Calculated properties

DFT (PBEsol) run on cotunnite (PbCl₂), +0.75% [010]/[100] shear strain finished: lowest ω_opt(Γ) (< 0 if imaginary) = 23.95 cm⁻¹, mean high-frequency relative permittivity = 5.195, isotropically averaged refractive index n(λ → ∞) = 2.279; vs experimental value: unstrained PbCl2 (Pnma): electronic permittivity 4.5 (square of refractive index); unstrained PbCl2 (cotunnite, Pnma): refractive index 2.199 (at 589 nm)
DFT (PBEsol) run on In4GaSb4As (space group I-4m2) finished: lowest ω_opt(Γ) (< 0 if imaginary) = 31.92 cm⁻¹
DFT (PBEsol) run on Li₂TaBiO₆ (space group R3) finished: lowest ω_opt(Γ) (< 0 if imaginary) = 155.9 cm⁻¹, mean high-frequency relative permittivity = 6.162, strong-absorption onset (α = 10 μm⁻¹) = 2.216 eV, R at 589 nm = 28.19 %, refractive index n (λ = 589 nm) = 3.239, extinction coefficient at 589 nm = 0.269
DFT (PBEsol) run on SnBe₃S₃Se (space group Pmm2) finished: lowest ω_opt(Γ) (< 0 if imaginary) = 22.40 cm⁻¹
PET-OMat-S (machine-learned potential) run on WCoGe (space group Pnma) finished: lowest ω_opt(Γ) (< 0 if imaginary) = 77.06 cm⁻¹
Stillinger-Weber (force field) run on HgZn3Se3Te (space group R3m) finished: lowest ω_opt(Γ) (< 0 if imaginary) = 36.22 cm⁻¹
hybrid DFT (HSE06) run on CoReAs2 (space group P63/mmc) finished: lowest ω_opt(Γ) (< 0 if imaginary) = 84.41 cm⁻¹
SOGGA11 run on ZnGa₂SnN₄ (space group Pm) finished: lowest ω_opt(Γ) (< 0 if imaginary) = 104.6 cm⁻¹
SevenNet-0 (machine-learned potential) run on VMoPt8 (space group P4/m) finished: lowest ω_opt(Γ) (< 0 if imaginary) = 64.28 cm⁻¹
SevenNet-l3i5 (machine-learned potential) run on La₃Cu₄Ge₄ (space group I-43m) finished: lowest ω_opt(Γ) (< 0 if imaginary) = 61.05 cm⁻¹
PET-OMat-S (machine-learned potential) run on SrCuSb2 (space group P4/nmm) finished: lowest ω_opt(Γ) (< 0 if imaginary) = -85.38 cm⁻¹
DFT (PBEsol) run on CoWSb₂ (space group P6₃/mmc) finished: lowest ω_opt(Γ) (< 0 if imaginary) = 86.40 cm⁻¹